Calculated properties

Q: What does rev-vdW-DF2 give for WMoS3Te (space group Pm)?
A: The bulk modulus B is 50 GPa.

Q: What does rigid-ion Morse (force field) give for orthorhombic ordered Zr0.25Ti0.75O2 (space group C222)?
A: The bulk modulus B is 190 GPa.

Q: What does GGA-PBE give for cubic AlCsS2 (space group Fd-3m)?
A: The bulk modulus B is 38 GPa.

Q: What does SevenNet-0 (machine-learned potential) give for TaW2Mo2 (space group I4/mmm)?
A: The bulk modulus B is 243 GPa.

Task: estimate the DFT-LDA result for rhombohedral FeNiSi4 (space group R-3m).
Answer: bulk modulus B 192 GPa

Q: What does GGA-PBE give for hexagonal ordered Ta0.5Nb0.5P (space group P-6m2)?
A: The bulk modulus B is 194 GPa.

Q: What does MACE-MPA-0 (machine-learned potential) give for rhombohedral GaInO3 (space group R32)?
A: The bulk modulus B is 173 GPa.

Q: What does SevenNet-0 (machine-learned potential) give for tetragonal PSY2 (space group P4/mmm)?
A: The bulk modulus B is 90 GPa.